barium scandium titanium oxide Ba5ScTi4O15 in Cm by r2SCAN -> total magnetic moment per atom 0.0 μ_B/atom
YBO2Se in Cmc21, (1 1 0) face, Se termination above Y by r2SCAN -> isotropic surface stress f (tensile positive) 0.6 N/m
Fr2LiGaAs2 in Ibam by r2SCAN+rVV10 -> formation energy relative to the convex hull 0.0 meV per atom, crystal density 6.21 g/cc, ΔE_f with SOC -0.680 eV per atom
BaAgTeF in P4/nmm, tellurium antisite on the fluorine site (Te_F), in the growth that favours it most by r2SCAN+rVV10 with HSE06 band edges (remark: further charges may be stable) -> formation energy with the Fermi level at midgap 2.98 eV
Sb in Pm-3m, (100) surface, ending in Sb over Sb by r2SCAN+rVV10 -> E_vac − E_F 4.3 eV [observed: Sb (R-3m): work function 4.7 eV (single crystal, (100) face)]
hexagonal tungsten silicide in P6222, (10-10) face, a half-occupied layer of Si termination above Si, from the bulk band edges by HSE06 -> ionization potential 4.2 eV
Hf-Mn-Co compound Hf2MnCo in P4/mmm, (0 0 1) face, Hf termination above Mn by r2SCAN -> E_vac − E_F 3.6 eV
Yb(NO3)3 in P21/c by r2SCAN+rVV10 -> E_exf 15.0 meV Å⁻², per-atom exfoliation energy 17 meV per atom, depth of the monolayer valence band maximum below the vacuum level 8.42 eV